1. Mo(110) with Ir in a quarter of its top layer: RPBE (remark: the added element's arrangement is assumed) E_vac − EF 4.44 eV
2. amorphous phase of In-Ga-Zn-O with 3:1:2 cation stoichiometry, O atom (bonded to 2 In and 1 Ga; 2.90 Å from the defect) at an O vacancy holding one H (charge +1; as H on metal; the missing O was bonded to 1 In, 1 Ga and 2 Zn; nearest metals Ga at 1.7 Å, In at 2.2 Å, Zn at 2.9 Å, Zn at 3.0 Å and Zn at 3.0 Å): LAK on r²SCAN geometries (remark: such values missed their lab check; a learned potential made the glass; includes a lasting rearrangement of the glass) ¹⁷O C_Q 5.34 MHz